First-principles data

## RbMgIrCl<sub>6</sub> [P312]
DFT-r2SCAN results
lattice parameter a: 6.290 Å
length of lattice vector c: 7.461 Å

## CrB-type scandium monosilicide [Cmcm], Ta dopant on a Sc site, 1/14 substitution
PET-OMat-S (machine-learned potential) results
substitution energy: 0.9 eV

## HfTi<sub>2</sub>Se<sub>6</sub> [P-31m], ultrathin sheet, 2 layers thick
r²SCAN+D3(BJ) results
ionization potential: 5.5 eV

## LaYRu<sub>2</sub>Pb<sub>2</sub>Si<sub>2</sub> [P-1]
SG4 results
remark: doubtful: it includes the strain energy of another functional's geometry
formation energy from the elements: -0.7 eV atom⁻¹